formula	symmetry	case	functional	remark	defect formation enthalpy ΔHf [eV]
monoclinic Zn7Cu4La3	C2/m	neutral Zn vacancy (next to 3 Cu and 5 Zn), vs. pure elements, 28 atoms/cell	PET-OMat-S (machine-learned potential)	-	1.14
tetragonal Mo5W2	I4/mmm	neutral W vacancy, 35-atom supercell, Mo-rich conditions	DFT-PBEsol	-	3.09
cubic CuTi3	Pm-3n	neutral interstitial C, 32-atom supercell, Ti-rich conditions	DFT-PBEsol	-	0.38
IrRh2CoO8	Cmmm	neutral N interstitial, 24-atom cell, from the pure elements	DFT-PBEsol	-	3.35
cubic Hf4BN3	Pm-3m	neutral B vacancy, vs. pure elements, 32 atoms/cell	hybrid DFT (HSE06)	doubtful: it includes the strain energy of another functional's geometry	1.05
TaRu3Co2Al4	Amm2	neutral Co vacancy (next to 8 Al, 4 Co and 2 Ru), 40-atom cell, from the pure elements	PET-OMat-S (machine-learned potential)	-	1.38
CaLaTi2O6	R32	neutral Ti vacancy, 40-atom cell, from the pure elements	DFT (LDA)	doubtful: it includes the strain energy of another functional's geometry	4.74
monoclinic Ga2In3P2Sb3	C2	neutral Ga vacancy, vs. pure elements, 30 atoms/cell	DFT-PBEsol	-	2.49
tetragonal TiTe (titanium monotelluride)	I41md	neutral Te vacancy, 36-atom supercell, Ti-rich conditions	DFT-PBEsol	-	2.46
orthorhombic AlH3 (alane)	Cmcm	neutral Al vacancy (site 1 of 2), 72-atom supercell, Al-rich conditions	hybrid DFT (HSE06)	doubtful: it includes the strain energy of another functional's geometry	4.20
orthorhombic Ta2MgN4	Cmcm	neutral interstitial H, vs. pure elements, 42 atoms/cell	r2SCAN+D3(BJ)	-	0.06
RbPS3	Immm	neutral S-on-P antisite, 40-atom cell, from the pure elements	hybrid DFT (HSE06)	-	3.05
monoclinic ZrHfAs2S2	C2	neutral Hf vacancy, vs. pure elements, 30 atoms/cell	DFT-PBEsol	-	5.78
trigonal Ti2HfCr3N6	P3m1	neutral N vacancy (site 2 of 6), vs. pure elements, 48 atoms/cell	BEEF-vdW	doubtful: it includes the strain energy of another functional's geometry	2.23
cubic Pd3LaS4	Pm-3n	neutral S on the Pd site, vs. pure elements, 32 atoms/cell	SG4	-	1.49
trigonal Al2TaTi5C4	P-3m1	neutral C vacancy (next to 6 Ti), vs. pure elements, 48 atoms/cell	DFT-PBEsol	-	2.45